Simulation summary

With WC, we obtain for SnPb2O4 (space group I4/mmm, no. 139) (external pressure of 12 GPa) a computed direct gap E_g,dir of 1.960 eV.

With HSE06+D3(BJ), we obtain for CdSe (space group Fm-3m, no. 225) a formation energy from the elements of -0.6 eV/atom. In the lab, CdSe (α, P63mc) shows a formation enthalpy of -143.8 kJ/mol (298.15 K, second law evaluation, transpiration vapour pressure).

Calculations on Ag2ZnSiSSe3 (space group Cm) (+2.4% biaxial strain in the (001) plane) with mTASK (remark: doubtful) yield an orientationally averaged effective hole mass (harmonic average) of 0.683 mₑ.

Calculations on In3Fe2Mn (space group Cmmm, no. 65) with PET-OMat-S (machine-learned potential) yield a Voigt–Reuss–Hill shear modulus of 34.08 GPa, a polycrystalline Young's modulus (Hill) of 88.68 GPa, a ν_VRH of 0.301, a longitudinal sound velocity v_l (polycrystalline) of 3.803 km s⁻¹, a shear sound speed (polycrystalline) of 2.028 km s⁻¹ and an elastic Debye temperature θ_D of 262.0 K.

With PET-OMat-S (machine-learned potential), we obtain for ZrAl3-type InPd3 (space group I4/mmm, no. 139) (+1.5% [001] uniaxial strain) an energy difference ΔE with respect to the unstrained lattice of 0.721 meV per atom and a tension-positive uniaxial stress of 0.957 GPa.

With DFT (PBEsol), we obtain for WZrN2 (space group P-6, no. 174) a V/N of 12 Å³ per atom.

Calculations on Ca2Au4GaGe3 (space group P-4m2) (at 8 GPa) with mBEEF yield a computed VBM–CBM gap of 0.0 eV.

With MACE-MPA-0 (machine-learned potential), we obtain for CuRuMo (space group I4mm, no. 107) (remark: without LO-TO splitting) a highest-frequency Γ mode without LO–TO splitting of 200 cm^-1.